First-principles data

| formula | symmetry | case | functional | result |
|---|---|---|---|---|
| rutile SnO₂ | P4₂/mnm, tetragonal | cadmium substitutional on tin, charge 0, S = 1, approximately D2h symmetry | PBEsol on HSE06 geometries | total spin population on the Cd atoms 0.24 electrons; total spin population on the O atoms 1.76 electrons; total spin population on the Sn atoms -0.01 electrons |
| β-Si3N4 | P63/m | Cd on Si's site, charge -1, spin 1/2, about Cs symmetry | r2SCAN on HSE06 geometries | total spin population on the Cd atoms 0.01 electrons; total spin population on the N atoms 0.99 electrons; total spin population on the Si atoms 0.01 electrons |